Computed values

We ran WC on Cs2AuAsCl6 [Fm-3m, #225] (remark: doubtful: it includes the strain energy of another functional's geometry) and found that its energy of formation is -1.39 eV per atom.
We ran vdW-DF on YAg2P2 [I4/mmm, #139] and found that its energy of formation is -0.40 eV per atom.
When PbZnSSe [P4/mmm] is calculated with r²SCAN, the energy of formation is -0.40 eV per atom.
We ran MACE-MPA-0 (machine-learned potential) on In6GaAlN8 [P3m1, #156] and found that its energy of formation is -0.21 eV per atom.
When Au2PbSnTe4 [I-4, #82] is calculated with PET-OMAD-S (machine-learned potential), the energy of formation is 0.00 eV per atom.
We ran MACE-MPA-0 (machine-learned potential) on TiNbC2 [R-3m, #166] and found that its energy of formation is -0.74 eV per atom.
We ran MACE-MPA-0+D3(BJ) (machine-learned potential) on cubic strontium titanium oxide [Pm-3m, #221] and found that its energy of formation is -3.39 eV per atom. When it is measured, the formation enthalpy is -400.9 kcal/mol (298 K).
When an atomically thin sheet of Hf2Zr2S3Se5 is calculated with DFT-LDA (remark: doubtful: it includes the strain energy of another functional's geometry), the energy of formation is -1.48 eV per atom.
We ran r²SCAN on TiTaC2 [R-3m] (remark: doubtful: it includes the strain energy of another functional's geometry) and found that its energy of formation is -0.94 eV per atom.
We ran PET-OMAD-S (machine-learned potential) on NbZr2N3 [P-3m1] and found that its energy of formation is -1.71 eV per atom.
When LuLa6Ni3 [P63mc, #186] is calculated with GGA-PBE, the energy of formation is -0.25 eV per atom.
When WRuN2 [Cc, #9] is calculated with GGA-PBE (remark: doubtful: it includes the strain energy of another functional's geometry), the energy of formation is 0.15 eV per atom.